{"compound": "stack of α-In2Se3 (fourfold side down), α-In2Se3 (fourfold side down) and α-In2Se3 (fourfold side up) (bottom to top) in AbBcA BcCaB CbAaC stacking", "system": "sites lettered from the bottom, anions in capitals", "method": "rev-vdW-DF2", "remark": "not checked against measurements; rough, as the gap is nearly or fully closed", "interlayer adhesion energy per interface [meV Å⁻²]": 17.40, "electrostatic potential difference (vacuum above minus vacuum below) [mV]": -653.6, "2D electric polarization along the upward surface normal [pC/m]": -5.787}
{"compound": "clean TiN(100) surface", "system": "reaction Ru(EtCp)(dmpd) → Ru(EtCp)* + dmpd* (Ru(EtCp)(dmpd) = (2,4-dimethylpentadienyl)(ethylcyclopentadienyl)ruthenium) at a full inhibitor layer of ethanol (bound by EtOH → C2H5O* + ½ H2; 6.7 per nm²), less one molecule per cell,, 1.78 nm² cell, gas at 10 Pa", "method": "transition-state theory on r2SCAN+rVV10", "remark": "not checked against measurements; from a constrained structure, not a true saddle; the final products' energy is unknown; with estimated vibrations", "log10(r_net / s⁻¹) per site at 150 °C, competing reactions neglected": -66.3, "log10(r_net / s⁻¹) per site at 250 °C, competing reactions neglected": -53.9, "log10(r_net / s⁻¹) per site at 350 °C, competing reactions neglected": -45.5}
{"compound": "wurtzite-type GaN doped with magnesium on 8.33% of the cation sites and oxygen on 8.33% of the anion sites", "system": "stress-free, one quasi-random Ga44Mg4N44O4 cell, single domain", "method": "HSE", "remark": "the same calculation in r2SCAN+rVV10 missed its lab check", "piezoelectric strain constant d33 [pm/V]": 3.2, "piezoelectric strain constant d31 [pm/V]": -1.6, "piezoelectric strain constant d15 [pm/V]": -3.3, "d33,f with in-plane substrate clamping, along c [pm/V]": 2.32}
{"compound": "aqueous cleavage of the Si-O bond of Si(OH)2-O in the ring Si(OH)2O(Si(OH)2O)2 (a cluster model of strained SiO2) by HF with H3O⁺", "system": "3 further explicit waters, etchant at 1 mol/L, its parts already together, associative path", "method": "ωB97M-V/C-PCM//B3LYP-D4", "remark": "this method missed its lab check; the change with temperature is unreliable", "log10 of the pseudo-first-order Eyring rate constant per bond in s⁻¹ at 80 °C and 1 mol/L preassociated etchant": 3.5}
{"compound": "c-In2O3", "system": "complex of C incorporated on the O sublattice and Ge incorporated on the In sublattice (C_{O}–Ge_{In}), charge +3, C1 symmetry", "method": "RPBE at r2SCAN's lattice", "interatomic distance d_C–O from the defect C, averaged over 2 adjacent O atoms [angstrom]": 1.294}
{"compound": "quartz (SiO2)", "space_group": "P3221, No. 154", "system": "complex of Mg incorporated on the Si sublattice and a missing O atom (Mg_{Si}–v_{O}), in its lowest form at each charge", "method": "HSE", "remark": "its two charges lie on unlike sites or axes; not checked against measurements", "acceptor level (0/-1) above Ev [eV]": 4.88}
{"compound": "gas-phase reaction Cu(guan)2 → Cu(guan) + guan", "system": "guan: N,N'-diisopropyl-2-dimethylamidoguanidinato", "method": "ωB97M-V//PBE0-D3(BJ)", "remark": "not checked against measurements", "bond dissociation enthalpy at 298 K [kJ mol⁻¹]": 282.6, "reaction Gibbs energy, ΔrG, at T = 298 K and p = 1 bar [kJ mol⁻¹]": 217, "reaction Gibbs energy, ΔrG, at T = 500 K and p = 1 bar [kJ mol⁻¹]": 171, "reaction Gibbs energy, ΔrG, at T = 700 K and p = 1 bar [kJ mol⁻¹]": 126}
{"compound": "zinc-blende GaAs", "space_group": "F-43m", "system": "Ru on Ga's site", "method": "HSE", "remark": "a charge may not be stable", "lowest stable charge state [e]": -1}
{"compound": "single Zn dopant replacing a host atom 1.5 Å under the W(100) surface", "method": "rev-vdW-DF2", "remark": "this method missed its lab check on pure metals", "substitution energy E_sub (Zn on the W site, elemental solid reference states) [eV]": 1.28, "E_segr from a like site at 4.6 Å depth to this site (negative if exothermic) [eV]": -0.16}
{"compound": "gas-phase ion-pair formation e⁻ + Ru(allyl)Br → Ru(allyl)⁺ + Br⁻ + e⁻", "method": "ωB97M-V//ωB97X-D3(BJ)", "remark": "not checked against measurements", "0 K thermochemical threshold energy [eV]": 6.75}
{"compound": "vacant O site near the junction of Si4O5N2 with the (001) surface of Si", "system": "1.9 Å into the amorphous Si4O5N2 from interface 1, total charge 0, reaction: among the atoms of Si-Si + H2O, a step that breaks Si-Si and O-H and forms Si-H and Si-H", "method": "HSE", "remark": "one path at one site in one model; a more direct path may be much lower; not checked against measurements", "energy barrier from the initial state to the transition state [eV]": 1.00, "Ea,rev [eV]": 0.70}
{"compound": "HfF4 (100)", "system": "reaction Hf* + 4 F* + 3 Ga(NMe2)3(g) → Hf vacancy + HfF(NMe2)3(g) + 3 GaF(NMe2)2(g) at a top Hf atom (originally bonded to 6 F), 1.52 nm² cell", "method": "HSE06-D3(BJ)//r2SCAN+rVV10", "remark": "r2SCAN+rVV10 missed its lab check on which materials etch", "energy of the overall reaction per atom removed [eV]": 4.45}
{"compound": "third transition state in the aqueous cleavage of the Si-F bond of SiH3-F by water", "system": "3 further explicit waters, in pure water, associative path; at this point: Si-F breaks and 2 H transfers", "method": "B3LYP-D4/C-PCM", "silicon–fluorine separation along the bond to the leaving group [angstrom]": 1.916, "modulus of the imaginary frequency ωi [1/cm]": 554}
{"compound": "gaseous AlBr3(py)", "system": "name: tribromo(pyridine)aluminium", "method": "ωB97X-D3(BJ)", "zero-point vibrational energy [eV]": 2.619}
{"compound": "reaction cyclo[C(CF3)CHC(CF3)OSiO]* → SiOC(CF3)(CHC(CF3)(O))* on Ir(211)", "method": "harmonic transition-state theory on RPBE//rev-vdW-DF2", "log10 of the forward rate constant in s⁻¹ at 200 °C": 8.5, "log10 of the forward rate constant in s⁻¹ at 300 °C": 9.2, "log10 of the forward rate constant in s⁻¹ at 400 °C": 9.7, "base-10 logarithm of the reverse reaction rate constant in s⁻¹ at 300 °C": 9.9}
{"compound": "YAG (Y3Al5O12)", "system": "N at an interstitial site (N_{i})", "method": "HSE", "remark": "a lower state may be missing; this method missed its lab check on levels", "0–0 transition energy for hole capture starting from charge state -1 [eV]": 3.38, "Franck–Condon relaxation energy on hole trapping by the -1 charge state [eV]": 1.50, "avg. phonon energy (h⁺ capture at q = -1) [meV]": 77, "Huang–Rhys factor (lower bound) for hole capture in the -1 charge state": 19.4, "crossing-point barrier for nonradiative multiphonon hole capture by the center in charge state -1 [eV]": 0.59, "free-to-bound emission peak (radiative hole capture, initial q = -1) [eV]": 1.88}
{"compound": "the gas-phase dissociation BH2I → BHI + H", "method": "PBE0-D3(BJ)//ωB97X-D3(BJ)", "remark": "not checked against measurements", "dissociation energy at 0 K [eV]": 4.24}
{"compound": "reactant complex of the gas-phase reaction Hf(CH3)2Cp2 + SiF(OH)(OSiH3)2 → Hf(OSiF(OSiH3)2)(CH3)2Cp + CpH", "system": "singlet; second reactant: a molecular model of a silanol beside a fluoride; surface modeled: silica", "method": "ωB97X-D3(BJ)", "entropy relative to the separated reactants at 298 K and 1 bar [J/(mol K)]": -196.9, "total Hirshfeld charge of the reactant 1 fragment [e]": 0.05}
{"compound": "Sc-doped orthorhombic Pbcn Hf0.5Zr0.5O2 with 6.25% of cation sites doped and charge-compensating O vacancies on 1.56% of O sites", "system": "clamped to the polar phase's (001) plane at -3% biaxial strain, in its own lowest orientation, one quasi-random Hf15Zr15Sc2O63 cell", "method": "HSE06 on r2SCAN+rVV10 geometries", "remark": "not checked against measurements", "calculated electronic band gap (counting any defect levels) [eV]": 5.25}
{"compound": "a-In–Ga–Zn–O with cation ratio In:Ga:Zn = 5:1:6", "system": "In atom (bonded to 5 O; to 6 O without the defect; 2.83 Å from the defect) at interstitial H (charge -1; as H on metal; nearest metals In at 1.9 Å, In at 1.9 Å, In at 2.8 Å, Zn at 3.0 Å and Zn at 3.2 Å)", "method": "r²SCAN", "remark": "such values missed their lab check, which had only other elements; a learned potential made the glass; usually not the lowest form at this charge", "C_Q(¹¹⁵In) [MHz]": 239, "asymmetry parameter η of the electric field gradient tensor": 0.71}
{"compound": "a-Al2O3 slab with 7.2 surface OH per nm²", "system": "acetone adsorbed, 1.11 nm² cell", "method": "r2SCAN+rVV10", "remark": "includes a surface proton's move; one patch of a glass that a learned potential made; the slab has a lower form", "change in the cell's dipole moment on adsorption (positive if its positive end points outward) [e Å]": 0.62, "ZPVE contribution to the adsorption energy [eV]": 0.08, "entropy of adsorption in the harmonic approximation at 250 °C and 1 bar [J/(mol K)]": -186}
{"compound": "model of the native oxide film on cobalt, wurtzite CoO(0001) with bridging OH at a surface density of 5.7 nm⁻²", "system": "reaction C6H6N* + H2O → aniline + OH* at a full inhibitor layer of aniline (bound by aniline + OH* → C6H6N* + H2O; 3.6 per nm²), 1.40 nm² cell, gas at 10 Pa", "method": "transition-state theory on rev-vdW-DF2//r2SCAN+rVV10", "remark": "r2SCAN+rVV10 missed its lab check on layers' densities and losses; this method nearly closes the oxide's gap", "activation energy from the local Arrhenius slope for gaseous product desorption at 250 °C [eV]": 0.86, "lg(k_des/s⁻¹) for gaseous product desorption, T = 250 °C": 10.4, "log10 of the reaction probability per surface collision at 250 °C": -2.0}
{"compound": "gas-phase dissociation AlBr3(NHMe2)⁻ → AlBr3⁻ + HNMe2", "method": "ωB97M-V//ωB97X-D3(BJ)", "remark": "not checked against measurements", "ΔE_diss(0 K) [eV]": 0.42}
{"compound": "HfSi(100) slab", "space_group": "Pnma, No. 62", "system": "outer planes as cut: Hf/Si/Si/Hf at depths of 0.0/0.9/1.5/2.4 Å, axes: 6.9 × 3.8 × 5.2 Å", "method": "rev-vdW-DF2", "remark": "not checked against measurements", "vacuum work function [eV]": 3.28}
{"compound": "amorphous In-Zn oxide (In:Zn = 1:3)", "system": "In atom (bonded to 6 O; 3.99 Å from the defect) at an O vacancy holding one H (charge +1; as H on metal; the missing O was bonded to 1 In and 3 Zn; nearest metals Zn at 2.0 Å, Zn at 2.0 Å, In at 2.4 Å, Zn at 2.4 Å and Zn at 3.2 Å)", "method": "r²SCAN", "remark": "such values missed their lab check, which had only other elements; a learned potential made the glass", "C_Q(¹¹⁵In) [MHz]": 114, "asymmetry parameter η of the electric field gradient tensor": 0.34}
{"compound": "Pd2Al3", "space_group": "P-3m1, No. 164", "system": "Pd–Al vacancy pair", "method": "RPBE", "remark": "the same calculation in r2SCAN missed its lab check on diffusion in compounds; a lower path may exist", "migration barrier in the basal plane [eV]": 1.01, "Q⊥c (formation plus migration), stoichiometric crystal at 300 °C [eV]": 3.44, "migration energy along the c axis [eV]": 1.31, "activation energy for diffusion along c (formation + migration), stoichiometric crystal at 300 °C [eV]": 3.74}
{"compound": "ZrO2", "space_group": "Pca21, No. 29", "system": "Cl incorporated on the O sublattice (Cl_{O}), on the 4a site with 3 Zr + 1 O neighbours at a mean 2.23 Å", "method": "r2SCAN with HSE06 band edges + a polaron self-interaction correction", "remark": "a charge may not be stable; such peaks were too low in GaN; this method missed its lab check on levels", "free-to-bound emission peak (radiative hole capture, initial q = 0) [eV]": 4.06}
{"compound": "the reaction CHCHC* → CHC* + CH* on Si-terminated tetragonal MoSi2(112)", "method": "harmonic transition-state theory on optB88-vdW//rev-vdW-DF2", "remark": "the same calculation in rev-vdW-DF2 missed its lab check on barriers; a much lower path may exist", "log10 of the forward rate constant in s⁻¹ at 200 °C": -11.9, "log10 of the forward rate constant in s⁻¹ at 300 °C": -7.5, "log10 of the forward rate constant in s⁻¹ at 400 °C": -4.4}
{"compound": "C54 TiSi2(001)-on-C54 TiSi2(001) contact with 28.8 × 10¹⁴ atoms cm⁻² of interfacial oxygen", "system": "listed from the bottom up, close-packed rows parallel, with a the shortest axis and c the longest", "method": "PBEsol + Landauer transport", "remark": "the same calculation in r2SCAN missed its lab check on sharp joins of pure metals; an idealized interface; tunneling, so only an order of magnitude; its magnetic state is unsure; a lower structure may exist", "AR_↑ [fΩ m²]": 1460, "AR_↓ [fΩ m²]": 1460}
{"compound": "amorphous ternary oxide containing gallium and zinc in a mole ratio of 1 to 2", "system": "O atom (bonded to 1 Ga and 3 Zn; 2.80 Å from the defect) at an O vacancy holding one H (charge -1; as H on metal; the missing O was bonded to 2 Ga and 1 Zn; nearest metals Zn at 1.6 Å, Ga at 1.8 Å, Zn at 3.0 Å, Ga at 3.2 Å and Zn at 3.3 Å)", "method": "r²SCAN", "remark": "not checked against measurements; a learned potential made the glass; metals trap two of the electrons, and in HSE06 such forms are almost never as stable as charge +1; without the cell's charged background, about 0.2 eV higher per unit of positive charge; with the core hole its sign may differ", "initial-state O 1s core-level shift (CLS) from the mean O binding energy in the defect-free film [eV]": 1.05, "initial-state contribution to the O 1s binding energy shift, referenced to the same atom with no defect present [eV]": 0.14}
{"compound": "otherwise clean Si(001)-2×1", "system": "band of the bend of SiH bonded to Ge and two Si (the lower in wavenumber of 2 such; one mode per cell) at the reacting site before the step H* + Cl* → HCl(g) (at the two atoms of one dimer (Si-H and Ge-Cl)), 2.4 nm² cell", "method": "GGA-PBEsol", "harmonic vibrational frequency [1/cm]": 554}
{"compound": "the gas-phase dissociative ionization e⁻ + AsO2Br → AsO2⁺ + Br + 2 e⁻", "method": "ωB97M-V//ωB97X-D3(BJ)", "remark": "not checked against measurements", "0 K thermochemical threshold energy [eV]": 12.46}